compound	symmetry	system	functional	remark	result
O-vacancy defect near the Hf0.5Zr0.5O2(100) (orthorhombic)/SiO2 (amorphous) interface	-	0.3 Å into the orthorhombic Hf0.5Zr0.5O2 from interface 1, at a site bonded to 1 Hf + 1 Si + 1 Zr	HSE06 hybrid DFT	one site in one model; a metastable level; this method missed its lab check	transition level above valence band of orthorhombic Hf0.5Zr0.5O2 (+2/+1) 4.64 eV; transition level below conduction band of orthorhombic Hf0.5Zr0.5O2 (+2/+1) 0.92 eV; transition level above valence band of amorphous SiO2 (+2/+1) 5.21 eV; transition level below conduction band of amorphous SiO2 (+2/+1) 2.26 eV; transition level above valence band of orthorhombic Hf0.5Zr0.5O2 (+1/0) 3.07 eV; transition level below conduction band of orthorhombic Hf0.5Zr0.5O2 (+1/0) 2.50 eV
wurtzite AlN co-doped with Zn (4.17% of cation sites) and Ti (4.17% of cation sites)	-	unstressed, disorder represented by a single Al44Zn2Ti2N48 quasirandom cell	r²SCAN+rVV10	-	mean Bader charge of Al 2.50 e; mean Bader charge of Zn 1.09 e; mean Bader charge of Ti 2.05 e; mean Bader charge of N -2.42 e
dissociation of TiBr4 into TiBr3 and Br in the gas phase	-	-	B2GP-PLYP-D3(BJ)//ωB97X-D3(BJ)	not checked against measurements	bond dissociation energy at 0 K 3.55 eV
the gas-phase dissociation AlMe2I → AlMe2 + I	-	-	ωB97M-V//ωB97X-D3(BJ)	not checked against measurements	bond dissociation energy at 0 K 3.78 eV
dissociation of SiClI2* into SiI2* and Cl* on Si-terminated hexagonal MoSi2(10-11)	-	-	RPBE//rev-vdW-DF2	the surface itself rearranges	activation barrier from the adsorbed reactant 0.51 eV
amorphous InGaZnO4 cooled from the melt at 270 K/ps	-	H atom (neighbours Ga at 1.67 Å (which has 4 O), Zn at 1.82 Å (4 O); nearest O at 2.44 and 2.47 Å) at interstitial H (charge -1; as H on metal; nearest metals Ga at 1.7 Å, Zn at 1.8 Å, Zn at 2.6 Å, In at 3.0 Å and Ga at 3.1 Å)	r2SCAN meta-GGA	such values missed their lab check, which had only other elements; a learned potential made the glass; usually not the lowest form at this charge	quadrupole coupling C_Q of ²H 0.067 MHz; field-gradient asymmetry η 0.16
Ga vacancy near the interface of Al2O3 on GaN(0001)	-	6.1 Å into the GaN from interface 1, the Ga face, (0001), of GaN against Al2O3, at a site bonded to 4 N, Fermi level at the VBM of GaN, against α-Ga	HSE06 hybrid DFT	one site in one model; a hybrid's energy for a metal is a doubtful reference; not checked against measurements	formation energy (charge 0) 7.87 eV; formation energy (charge -1) 9.28 eV; formation energy (charge -2) 11.12 eV; formation energy (charge -3) 13.35 eV
the gas-phase dissociation InMe(iPr)⁻ → In(iPr) + CH3⁻	-	-	ωB97M-V//ωB97X-D3(BJ)	not checked against measurements	dissociation energy at 0 K 2.41 eV
H⁻ production by DEA to gas-phase C2H5Br with CH2BrCH2 as the neutral fragment	-	parent molecule: bromoethane	B2GP-PLYP-D3(BJ)//ωB97X-D3(BJ)	not checked against measurements	thermochemical threshold energy at 0 K 3.62 eV
La-substituted m-phase Hf0.5Zr0.5O2 (P21/c) with a La cation fraction of 6.25% and a compensating O-vacancy fraction of 1.56%	-	+2% biaxial strain relative to the polar phase's (001) plane, lowest-energy orientation for this phase, one Hf15Zr15La2O63 SQS cell	r²SCAN+rVV10	-	monoclinic angle 99.1 degrees; volume per cation site 35.48 Å³; mean in-plane stress (positive if tensile) -0.3 GPa
bare Ru(0001)	-	surface Ru atom (bonded to H and 9 Ru; level with the adsorbate-free surface's top heavy atom; one of 2 alike) beside the adsorbed product of the step NH2* → NH* + H* (earlier: NH2 is adsorbed alone), coverage 0.99 per nm²	RPBE ΔSCF on r²SCAN+rVV10 geometries	the product may have lower forms	core-level Ru 3d5/2 binding energy (from the Fermi level, calibrated to one measured line) 279.72 eV; core-level Ru 3d5/2 binding-energy shift (relative to the substrate's own line) -0.28 eV
wurtzite-type AlN with lanthanum on 25% of the cation sites, filling adjoining basal planes sequentially	-	Al36La12N48 supercell, cell shape and volume relaxed to zero stress	HSE06 hybrid DFT	the same calculation in r2SCAN+rVV10 missed its lab check; the cell is held, and may deform if free	optical permittivity perpendicular to c 6.07; optical permittivity along c 5.21
W(110) with a terrace Cl density of 0.9 per nm²	-	etch step *WCl + *Cl → WCl2(g) (the W is an adatom, and takes Cl from the terrace), 1.13 nm² supercell	r²SCAN+rVV10	not checked against measurements; a higher saddle may lie on the way; the open-shell product is less sure	overall barrier (largest rise from any state to a later one, desorption included) 6.97 eV
RuH2(CO)2 + CO dissociation channel of the isolated RuH2(CO)3 molecule	-	-	r²SCAN-D4//ωB97X-D3(BJ)	not checked against measurements	bond dissociation energy at 0 K 1.79 eV
initially bare bixbyite In2O3(111), after replacing 0.6 O per nm² by 2 Cl each	-	1.78 nm² cell	HSE06//r²SCAN+rVV10	-	highest occupied level of the slab (relative to vacuum) -7.45 eV; lowest unoccupied level of the slab (relative to vacuum) -5.02 eV
gas-phase ion-pair formation e⁻ + (SiMe2OMe)2O → (CH3)2SiOSi(CH3)2OCH3⁺ (rearranged) + OCH3⁻ + e⁻	-	parent molecule: 1,3-dimethoxytetramethyldisiloxane	B2GP-PLYP-D3(BJ)//ωB97X-D3(BJ)	not checked against measurements	thermochemical threshold energy at 0 K 8.47 eV
4H-polytype SiC, (000-1) surface with bilayer steps, remaining dangling bonds terminated by H	-	reaction SiH2(g) + CH3* → CH2(SiH3)* (insertion in a surface bond) at a surface Si atom at a step's edge, H on an adjacent Si, 2.62 nm² surface cell	rev-vdW-DF2//r²SCAN+rVV10	not checked against measurements	activation barrier (from the adsorbed state) 0.90 eV; reverse barrier 2.78 eV
TaH2	Fm-3m	-	rev-vdW-DF2	-	shortest H-H distance 2.261 Å; shortest H-Ta distance 1.958 Å; shortest Ta-Ta distance 3.197 Å
[Cd(C6H5O7)(H2O)5]- in aqueous media	-	capped trigonal prismatic, singlet, ligand bound by 1 alcohol OH and 1 carboxyl O, protonated at coordinated alcohol O; ligand, in any protonation state: citrate	ωB97M-V/SMD//B3LYP-D4 with no outer waters	-	HOMO energy -9.525 eV; LUMO energy (may be a diffuse state) 0.532 eV; continuum solvation energy -481.1 kJ/mol; dipole moment (about the center of mass) 24.45 D
Co	P63/mmc, no. 194	randomly placed interstitial C atoms, c = 3.1/100 per lattice site, FM starting guess, static ions, averaged over current directions, 1/ρ = 1/ρ_↑ + 1/ρ_↓	LDA + Kubo-Greenwood on PBEsol geometries	not checked against measurements; the extrapolation to zero broadening is over 20% unsure; spin mixing could raise it; functionals differ widely on it	residual resistivity 12.9 μΩ cm; residual resistivity per defect concentration 4.1 μΩ cm per % of sites
cleavage of free RhF3⁺ into RhF2 and F with the charge retained on the F fragment	-	-	ωB97M-V//ωB97X-D3(BJ)	not checked against measurements; a ground state's spin is unsure	dissociation energy at 0 K 8.19 eV
ZrB2	P6/mmm, no. 191	H_i diffusion	r²SCAN+rVV10 on rescaled r²SCAN geometries	not checked against measurements	migration barrier for diffusion in three dimensions (without zero-point energy) 1.15 eV; migration barrier for diffusion in three dimensions (with zero-point energy from r2SCAN) 1.10 eV
slab model of the tetragonal Hf0.5Zr0.5O2 (110) surface (P42/nmc, free-standing, 6 cation layers)	-	indexing cell: 3.6 × 3.6 × 5.2 Å, cation order: alternating Hf/Zr planes, biaxial strain: -1.5%, adsorbates: none	one-shot HSE06 on r²SCAN+rVV10 orbitals and geometries	not checked against measurements; it may have no barrier to the lower form; only metastable; the k-mesh can miss a band edge	electron affinity (from the bulk band edge, mean of both faces) 3.02 eV
Ga-As bond breaking by H2O in the water-solvated Ga(OH)2(H2O)-AsH2 cluster model of GaAs	-	1 further explicit water, in pure water, hydrolysis	PBE0-D3(BJ)/SMD//B3LYP-D4	this method missed its lab check; the metal has fewer neighbors than in many solids, so may react far more easily than its film; the metal may hold too few waters; ωB97M-V's barriers on metals are below measured ones	Gibbs energy barrier at 25 °C (largest rise from the reactants or any minimum reached first) 67.9 kJ/mol; log10 of the Eyring rate per bond in s⁻¹ (25 °C, in pure water) 0.9
m-HfO2	-	Li_i, q = +1, defect density 1×10²⁰ cm⁻³, without phonon-carrier scattering, orientational average	HSE06 (partly with r²SCAN force constants) + T-matrix and Boltzmann transport	the same calculation in r2SCAN missed its lab check on dopants that give free carriers; the defect's scattering is probably a little low; the host's anharmonic force constants fit less well than usual; rough, as an atom is too loosely held to be harmonic	lattice thermal conductivity at 300 K (with only the defect's force-constant change, as if it had no mass) 12.0 W/(m K)
Si(100)-(2×1) with every dimer capped by one NH2 and one H, the NH2 groups aligned on one side of the row	-	surface N atom (bonded to 2 H and Si, and to Zr of the adsorbate; 0.1 Å above the adsorbate-free surface's top heavy atom; one of 2 alike) beside intact adsorbed ZrCl4, θ = 0.85 nm⁻²	PBEsol ΔSCF on r²SCAN+rVV10 geometries	its lab check passed, but had no case like this	core-level N 1s binding energy (from the vacuum level of the adsorbate-free surface, calibrated to one measured line) 402.96 eV
gas-phase DEA pathway of C5F10O with CF3CFC(O)CF3⁻ as the ionic fragment and CF3 as the neutral fragment	-	parent molecule: perfluoro(3-methyl-2-butanone)	PBE0-D3(BJ)//ωB97X-D3(BJ)	not checked against measurements	thermochemical threshold energy at 0 K -0.07 eV
Si(110)–SiO2 interface	-	Si atom (bonded to 3 O at 1.62 to 1.63 Å and 1 Si at 2.55 Å; 1.3 Å from the defect's centre; 5.3 Å into the amorphous SiO2 from the interface) at an O vacancy (charge 0; 5.5 Å into the amorphous SiO2 from the interface) in a stack	r²SCAN ΔSCF on HSE06 geometries	atoms' shifts narrowly missed their lab check; one small model of the interface; the frozen core made Si's shifts 12% too large in test molecules	core-level Si 2p binding-energy shift (relative to the same atom without the defect) -0.61 eV
Al/Ir-terminated IrAl(110) with adsorbed Ir(CO)	-	-	r²SCAN+rVV10//rev-vdW-DF2	the same calculation in rev-vdW-DF2 missed its lab check	formation energy (against Ir(s), CH4(g), H2O(g) and H2(g)) 2.33 eV
the aqueous oxidation of the Ge-Si bond of GeH(SiH3)F-SiH3 (a cluster model of SiGe) by peracetic acid	-	3 further explicit waters, etchant at 1 mol/L, multistep oxidation	ωB97M-V/C-PCM//B3LYP-D4	this method missed its lab check; ωB97M-V's barriers for Ge and SiGe are far above those from measured etch rates	Gibbs energy barrier at 25 °C (largest rise from the reactants or any minimum reached first) 95.3 kJ/mol; log10 of the Eyring rate per bond in s⁻¹ (25 °C, 1 mol/L of etchant) -3.9
the reaction SiBr4* → SiBr3* + Br* on Si-terminated TiSi(210) (axes b < c < a)	-	-	harmonic transition-state theory on rev-vdW-DF2	this method missed its lab check on barriers; the saddle is mainly another motion than the bond's breaking	log10 of the forward rate constant in s⁻¹ (200 °C) 10.7; log10 of the forward rate constant in s⁻¹ (300 °C) 11.0; log10 of the forward rate constant in s⁻¹ (400 °C) 11.3; log10 of the backward rate constant in s⁻¹ (300 °C, per site at unit coverages) -7.2; log10 of the reaction probability per collision from the gas (300 °C) 0.0
rupture of the Si–N bond of Si(NH2)3-NHSiH3 (a model cluster for silicon nitride) by a water molecule with the aid of ethane-1,2-diamine in aqueous solution	-	3 additional explicit H₂O, etchant at 1 mol L⁻¹, associative reaction path	LC-ωPBE-D3(BJ)/SMD//B3LYP-D4	this method missed its lab check; in ωB97M-V/SMD it lies below a neighboring minimum, so is no barrier from that side	Gibbs energy of the fifth transition state relative to the separated reactants (H transfer, 25 °C) 34.5 kJ/mol